According to PBE+D3(BJ), Cr substituting for Nb in WNbS2Se2 (space group P3m1) (1 in 4) has an a-axis lattice constant of 3.260 Å, a cell length c of 12.33 Å, an average distance from the impurity site to the 6 nearest atoms of 2.418 Å and a change in cell volume per atom of -1.623 %.

At the r2SCAN level, neutral Sb on the Ga site (SbGa) (site 1 of 3) in Ga$_{3}$Al$_{2}$As$_{4}$Sb (space group Cm) (30 atoms per supercell) (remark: doubtful) shows a total spin moment m$_{s}$ of the cell of 0.222 μB and a largest on-site spin moment of 0.029 μB.